DFT results

second intermediate along the reaction coordinate for Ti–O cleavage by HF₂⁻ in water (TiO₂ modeled as a Ti(OH)₃-OTi(OH)₃ cluster), no further explicit waters, etchant at 1 mol/L, a path on which the metal first binds the new group; at this point: with the bond whole and a new group other than water on the metal; B3LYP-D4/C-PCM; Ti-O bond distance (bond to the leaving group): 1.931 angstrom
the first intermediate in the aqueous cleavage of the Ti-O bond of Ti(OSiH3)2(OH)-OSiH3 (a cluster model of a silicate of Ti) by F⁻, 3 further explicit waters, etchant at 1 mol/L, a path on which the metal first binds the new group; at this point: with the bond whole and a new group other than water on the metal; B3LYP-D4/C-PCM; Ti-O bond distance (bond to the leaving group): 1.876 angstrom; titanium–fluorine distance in the new bond: 1.891 angstrom; ∠(new bond, bond to LG): 172 degrees
the second transition state in the aqueous cleavage of the Ti-O bond of TiF3-OSi(OH)3 (a cluster model of a silicate of Ti) by H3PO4, 3 further explicit waters, etchant at 1 mol/L, a path on which the metal first binds the new group; at this point: H transfer; B3LYP-D4/C-PCM; Ti-O bond distance (bond to the leaving group): 2.077 angstrom; imag. freq. (abs. value): 594 cm⁻¹
second transition state for cleavage of the Ti–O bond in the TiO₂ cluster model Ti(OH)₃-OTi(OH)₃ by HF₂⁻ in water, 6 further explicit waters, etchant at 1 mol/L, a path on which the metal first binds the new group; at this point: Ti-F forms; B3LYP-D4/C-PCM; Ti-O bond distance (bond to the leaving group): 1.893 angstrom; imag. freq. (abs. value): 63 cm⁻¹; forming Ti–F bond distance: 3.030 angstrom; entering group–reaction centre–leaving group angle: 72 degrees